formula & case & functional & remark & nearest-neighbor Y-N distance (charge state 0) [Å] & Y displacement from the ideal lattice site, charge state 0 [Å] \\
\hline
AlN (aluminum nitride) & Al-site Y (YAl) & HSE06 hybrid DFT & this charge state isn't settled & 2.15 & 0.06 \\